First-principles data

antiparallel bilayer of MgCl2 on GaS midway between AbbA BaC and AbbA CbA stacking, sites lettered from the bottom, anions in capitals, strained to a common lattice | LDA (remark: not checked against measurements) | energy relative to AbbA BaC stacking 10.45 meV per unit cell | interlayer spacing between the facing atomic planes 3.145 Å | electrostatic potential step (vacuum above minus below) 102.4 mV